DFT-r2SCAN gives BiAuPd₄Mg₂ (11-20) in R-3m (6.8 Å film) a mean density of states in a window of roughly ±0.2 eV centred on E_F of 0.550 states/eV per atom.
DFT-r2SCAN predicts that VFeMo6B8 in Cm has a total magnetic moment per atom of 0.19 μ_B/atom.
DFT-r2SCAN gives neutral antisite Zn on the Ti sublattice in Zn₃Ti₂Hf in P4/mmm (24-atom cell, from the pure elements) a formation energy E_f of 0.63 eV.
DFT-HSE06 predicts that SnZr₃ (001) in Cmcm (7.7 Å film) has a vacuum work function of 4.03 eV.
rVV10 gives a Pt-for-Hg substitution in mercury telluride in P3₂21 (1 in 12) (remark: doubtful: it includes the strain energy of another functional's geometry) a substitution energy E_sub of 0.24 eV.
DFT-HSE06 predicts that Ga₃Al₅P₄As₄ in Cm has a Ga–neighbour distance averaged over the 4 closest atoms of 2.470 Å and an Al–neighbour distance averaged over the 4 closest atoms of 2.458 Å.
HSE03 gives Zn₂HgBeS₄ (11-20) in R3m (9.4 Å film) a calculated min. direct gap of 2.513 eV.
vdW-DF-cx predicts that In₃AlN₃As in Pm has a mean density of states in a window of roughly ±0.4 eV centred on E_F of 0.088 states/eV per atom.
DFT-PBEsol gives a neutral Ag-on-Cu antisite in GdAgCu4 in F-43m (24-atom cell, from the pure elements) a formation energy E_f of 0.28 eV.
rev-vdW-DF2 gives PdPtSe₃S in Cm a mean density of states in a window of roughly ±0.4 eV centred on E_F of 0.247 states/eV per atom and a mixing enthalpy with respect to C2/m PtPdS₄ and C2/m PtPdSe₄ of 3.279 meV atom⁻¹.
MS2 gives CsKTaBr4I2 in I-4m2 a mean density of states in a window of roughly ±0.4 eV centred on E_F of 0.768 states/eV per atom.
HISS gives Zn₂SnSb₂ (100) in I4cm (16.6 Å film) a vacuum work function of 5.19 eV.